DFT results

At the GGA-PBEsol level, a slab cut parallel to the (100) plane of CaPd2As2 (about 9 Å thick (on the ordered crystal's own axes), with Ge for the outermost As) shows a work function of 4.2 eV.
According to GGA-PBE, BaSc2HfO6 [Pmc2_1, orthorhombic] (remark: doubtful: it includes the strain energy of another functional's geometry) has an energy of formation of -3.3 eV/atom.
According to GGA-PBEsol, the neutral germanium self-interstitial (Ge(i)) in Si4Ge3Sn [P3m1, trigonal] (32-atom cell, from the pure elements) (remark: doubtful: it includes the strain energy of another functional's geometry) has a defect formation energy of 1.6 eV.
At the rSCAN level, a neutral vacant silicon site (Va(Si)) (site 6 of 7) in GeSi11 [Pmm2, orthorhombic] (24-atom cell, Ge-rich) (remark: doubtful: it includes the strain energy of another functional's geometry) shows a defect formation energy of 3.9 eV.